Calculated properties

compound	system	functional	remark	⁷¹Ga QCC (C_Q) [MHz]
low-density amorphous InGaZnO4 (4.75 g/cm³)	Ga atom (bonded to 4 O; 2.95 Å from the defect) at interstitial H (charge -1; as H on metal; nearest metals Zn at 1.7 Å, In at 2.2 Å, In at 2.2 Å, Ga at 2.9 Å and In at 3.3 Å)	LAK on r²SCAN geometries	such values missed their lab check; a learned potential made the glass; usually not the lowest form at this charge; includes a lasting rearrangement of the glass	15.9